Calculated properties

the Au₂PdSn (100) surface [I-4m2, tetragonal] (d_slab = 4.1 Å) was studied in HSE12s (remark: doubtful), where its work function equals 4.58 eV.
the Al₃Ru₂ (101) surface [I4/mmm, tetragonal] (d_slab = 9.0 Å) was studied in PBEsol, where its work function equals 4.04 eV.
the AgAuCuSn (11-20) surface [P3m1, trigonal] (d_slab = 4.2 Å) was studied in r²SCAN+D3(BJ) (remark: doubtful), where its work function equals 4.33 eV.
Within r2SCAN, the Sb₄Ta₅ (001) surface [I4/m, tetragonal] (d_slab = 7.0 Å) is found to have a work function of 4.58 eV.
The (101) surface of IrCo4 [I4/mmm] (7.6 Å film) was studied in HSE06 (remark: doubtful), where its work function equals 4.43 eV.
Within PBEsol, the Co₆FeGa₅ (010) surface [Cmmm, orthorhombic] (d_slab = 18.1 Å) is found to have a work function of 4.86 eV.
the GeRu₂Ta (100) surface [I4/mmm, tetragonal] (d_slab = 8.3 Å) was studied in r²SCAN+SOC, where its work function equals 4.54 eV.
Within r²SCAN+SOC, the (001) surface of Mg2La8In [C2/m] (22.8 Å film) is found to have a work function of 2.98 eV.
Within HSE06, a thin (100)-oriented layer of Co₂Hf₂In (about 7 Å thick, orientation given in the ordered crystal's axes, with iridium in place of the outermost cobalt) is found to have a work function of 3.80 eV.
Within HSE06, the MoW₅ (110) surface [P4/mmm, tetragonal] (d_slab = 4.5 Å) is found to have a work function of 4.65 eV.
The (101) surface of Y5Sn3 [I4/mcm] (8.1 Å film) was studied in HSE06, where its work function equals 3.36 eV.
the Hf₃P₄Ti (11-20) surface [P3m1, trigonal] (d_slab = 7.2 Å) was studied in HSE06, where its work function equals 4.06 eV.
the La₂Mg₃Sr (101) surface [P4/mmm, tetragonal] (d_slab = 15.1 Å) was studied in r2SCAN, where its work function equals 2.89 eV.
Within r2SCAN, the Co₈V₅ (10-11) surface [R-3m, rhombohedral] (d_slab = 7.8 Å) (remark: doubtful) is found to have a work function of 4.29 eV.
Within r²SCAN+D3(BJ)-ATM, the (10-10) surface of Sc2TiB6 [P6/mmm] (18.5 Å film) is found to have a work function of 3.63 eV.
The (110) surface of Sr2Sn2Bi [Cmmm] (8.7 Å film) was studied in PBEsol, where its work function equals 3.15 eV.
the CNi₃ (11-20) surface [P6₃22, hexagonal] (d_slab = 4.5 Å) was studied in PBEsol, where its work function equals 4.78 eV.
Within PBEsol, the AuRbTe₃U (110) surface [Cmcm, orthorhombic] (d_slab = 8.3 Å) is found to have a work function of 3.96 eV.
the Ca₅GeZn₄ (110) surface [P4/mmm, tetragonal] (d_slab = 7.6 Å) was studied in r2SCAN, where its work function equals 3.13 eV.
The (100) surface of Mg2Pd [I4/mcm] (9.5 Å film) was studied in HISS, where its work function equals 3.31 eV.
the In₂Te (100) surface [C2/m, monoclinic] (d_slab = 12.5 Å) was studied in mBEEF, where its work function equals 4.19 eV.
the CoSnY (100) surface [Pnma, orthorhombic] (d_slab = 7.2 Å) was studied in HISS+SOC (remark: doubtful: this k-mesh is coarse for a metal), where its work function equals 4.32 eV.
The (101) surface of Cu2P [P4/nmm] (12.2 Å film) was studied in mBEEF, where its work function equals 4.64 eV.
The (100) surface of Ni2Cu [C2/c] (9.5 Å film) was studied in r2SCAN (remark: doubtful), where its work function equals 4.34 eV.
The (010) surface of ScTeSe [Cmcm] (7.2 Å film) was studied in HSE06, where its work function equals 6.29 eV.
Within HSE06, a thin (100)-oriented layer of Ni₅Pd₇ (thickness ≈ 11 Å, Co substituted for the outermost Ni) is found to have a work function of 4.59 eV.
Within r2SCAN, the RhSi₂Ti₂ (100) surface [P4/mbm, tetragonal] (d_slab = 6.1 Å) is found to have a work function of 4.18 eV.
The (10-10) surface of Y3NiZn2Al3 [P-62m] (12.0 Å film) was studied in BLYP, where its work function equals 2.07 eV.
the CaCu₂Si (10-10) surface [R-3m, rhombohedral] (d_slab = 3.5 Å) was studied in HSE06 (remark: doubtful), where its work function equals 3.07 eV.
Within LDA, a thin (001)-oriented layer of Rh₄Sr₃Zn₂ (around 8 Å in thickness, indices relative to the ordered structure's axes) is found to have a work function of 3.15 eV.
The (010) surface of Pt2GeSi2 [P21/m] (7.2 Å film) was studied in HSEsol+SOC, where its work function equals 4.74 eV.
Within LDA, the Hf₂Ru (110) surface [P4/mmm, tetragonal] (d_slab = 4.5 Å) is found to have a work function of 3.76 eV.